Computed values

When the (11-20) wurtzite InN surface (#186) (5.4-Å-thick slab) is calculated with r²SCAN, the electron affinity is 4.8 eV. Experiment gives InN (P63mc) an electron affinity of 5.8 eV.